Computed values

* ZnO(0001) (wurtzite, hydroxylated, 5.6 bridging OH/nm²), S atom (bonded to H and C, and to Zn of the surface; donating an H bond to O) of intact adsorbed EtSH, coverage = 0.92/nm2: r2SCAN+rVV10 (remark: the slab has an unscreened polarization field; at best metastable, as a reacted form is lower; a bond of the surface opens) S–H bond length 1.36 Å, S–C bond length 1.83 Å, r(S_ads–Zn_surf) 2.44 Å, r(H···O) as hydrogen-bond donor 2.21 Å, height above the topmost non-hydrogen atom of the adsorbate-free surface 1.0 Å